DFT results

amorphous InGaZnO₄ quenched at 270 K/ps, 96 O atoms, quenched, defect-free, sample ID 5 by HSE06 on r²SCAN geometries (remark: such values missed their lab check; a learned potential made the glass) => mean absolute ¹⁷O quadrupolar coupling constant C_Q over all sites 3.71 MHz, mean abs(C_Q) of ¹⁷O (51 sites, O–metal CN = 3) 4.85 MHz, mean abs(C_Q) of ¹⁷O (44 sites, O–metal CN = 4) 2.37 MHz